Calculated properties

| Crystal | Symmetry | System | Method | Result |
|---|---|---|---|---|
| HgAg2SiOTeSe2 | Cm, No. 8 | - | r²SCAN | E_f -0.48 eV per atom |
| BiZrHfSb(11-20) slab | P-3m1, No. 164 | d_slab = 6.2 Å | PBEsol | E_vac − E_F 4.10 eV |
| GeI2 | P63mc | - | HSE06 | CBM effective mass 0.30 mₑ |
| AlIn2BSb4(0 1 0) slab | Cm, No. 8 | d_slab = 10.7 Å | BEEF-vdW | CBM depth below vacuum 4.38 eV |